Computed values

| Compound | Space group | Case | Method | Result |
|---|---|---|---|---|
| HfZrPdS6 | P1 | +1% biaxial strain in the (010) plane | WC | computed lowest direct band-gap energy E_dir 0.911 eV |
| VW2Se4Te2 | P3m1, trigonal | - | r²SCAN+rVV10 | density ρ 7.992 g/cm3; average nearest-neighbor distance 2.584 Å; a-axis lattice constant 3.380 Å; length of lattice vector c 20.79 Å; average V-site bond length (6 nearest neighbors) 2.656 Å |
| Cu2SnTe3 | Imm2, orthorhombic | under 2 GPa pressure | r²SCAN | largest Cu–ligand distance in the first coordination shell 2.552 Å; change in cell volume -3.522 % |
| NbIr2Al | Fm-3m | - | SOGGA | computed band gap 0.00 eV |
| Ir5Ga3 | Cmmm, orthorhombic | lattice fixed to that of Co5Ga3 | GGA-PBEsol | DOS within ~0.2 eV of EF 0.450 states/eV per atom |
| Co2Ir4GaAl | P4/mmm, tetragonal | - | LDA | B0 279 GPa |
| ThTlCuSe3 | Cmcm | - | Hartree-Fock | photon energy at which the absorption coefficient reaches 10 μm⁻¹ 8.172 eV; reflectivity at 589 nm 12.66 %; RI at 589 nm 2.105; k (589 nm) 0.000; RI at 193 nm 2.494; k (193 nm) 0.000 |
| PtZn2Ge | P6_3/mmc, hexagonal | -1.5% equibiaxial strain in (0001) | PET-OMat-S (machine-learned potential) | strain energy Es 6.225 meV atom⁻¹; mean in-plane stress σ∥ (positive = tensile) -4.193 GPa |